Computed values

Crystal, System, Method, Remark, Result
reaction AlH(iPr-amd)* → AlH* + iPr-amd* on Cu(111), "iPr-amd: N,N'-diisopropylacetamidinate", rev-vdW-DF2, this method puts whole depositions too far uphill, reaction energy for separately adsorbed reactants and products 1.48 eV
non-crystalline InGaZnO4, "Zn atom (bonded to 4 O; to 5 O without the defect; 2.33 Å from the defect) at an O vacancy holding one H (charge +1; as H on metal; the missing O was bonded to 1 In and 2 Zn; nearest metals Zn at 2.0 Å, In at 2.1 Å, Zn at 2.3 Å, Ga at 2.8 Å and Ga at 3.0 Å)", r2SCAN, "not checked against measurements; a learned potential made the glass; without the cell's charged background, about 0.2 eV higher per unit of positive charge; with the core hole its sign may differ", initial-state zinc 1s core-electron binding energy minus its mean value in the film without defects 0.43 eV; change in the atom's initial-state Zn 1s binding energy on introducing the defect 0.46 eV